formula, system, method, remark, bond dissociation energy at 0 K [eV]
gas-phase dissociation CoMe(CO) → Co(CO) + CH3, -, r2SCAN-D4//ωB97X-D3(BJ), not checked against measurements, 2.62
InH2F → InH2 + F (gas phase), -, ωB97M-V//ωB97X-D3(BJ), not checked against measurements, 5.09
the gas-phase dissociation CoCp2 → CoCp + Cp, -, PBE0-D3(BJ)//ωB97X-D3(BJ), not checked against measurements; a ground state's spin is unsure, 3.52
the gas-phase dissociation TiMeF3 → TiMeF2 + F, -, CCSD(T)//ωB97X-D3(BJ), not checked against measurements, 6.11
unimolecular gas-phase decomposition of IrH(PF3)2 to IrH(PF3) + PF3, -, B2GP-PLYP-D3(BJ)//ωB97X-D3(BJ), not checked against measurements, 2.06
unimolecular gas-phase decomposition of RuI(CO)4 to RuI(CO)3 + CO, -, ωB97M-V//ωB97X-D3(BJ), not checked against measurements, 0.98
the gas-phase dissociation IrCp(C2Me2) → IrCp + MeC≡CMe, C2Me2: 2-butyne, ωB97M-V//ωB97X-D3(BJ), not checked against measurements, 4.22
gas-phase dissociation Hf(NEtMe)3 → Hf(NEtMe)2 + NEtMe, -, PBE0-D3(BJ)//ωB97X-D3(BJ), not checked against measurements, 3.88
SeO2F → SeO2 + F (gas phase), -, r2SCAN-D4//ωB97X-D3(BJ), not checked against measurements, 2.07
gas-phase dissociation HfH(NMe2)3 → Hf(NMe2)3 + H, -, PBE0-D3(BJ)//ωB97X-D3(BJ), not checked against measurements, 3.41
SiHF2Br → SiHFBr + F (gas phase), -, B2GP-PLYP-D3(BJ)//ωB97X-D3(BJ), not checked against measurements, 6.70
the gas-phase dissociation iPrNH2 → (CH3)2CNH2 + H, parent molecule: isopropylamine, r2SCAN-D4//ωB97X-D3(BJ), not checked against measurements, 3.56
the gas-phase dissociation RhFCl2 → RhFCl + Cl, -, CCSD(T)//ωB97X-D3(BJ), not checked against measurements, 2.03
unimolecular gas-phase decomposition of Ir(PF3)4 to Ir(PF3)3 + PF3, -, PBE0-D3(BJ)//ωB97X-D3(BJ), not checked against measurements, 1.88
FeS2 → FeS + S (gas phase), -, ωB97M-V//ωB97X-D3(BJ), not checked against measurements; a ground state's spin is unsure; spin-contaminated, 2.94
the gas-phase dissociation nPrNH2 → nPr + NH2, parent molecule: propylamine, ωB97M-V//ωB97X-D3(BJ), not checked against measurements, 3.61